Simulation summary

kesterite CZGeS, +3% biaxial strain in the (110) plane, other dimensions held by r2SCAN (remark: without LO-TO splitting) -> highest-frequency Γ mode without LO–TO splitting 340 cm⁻¹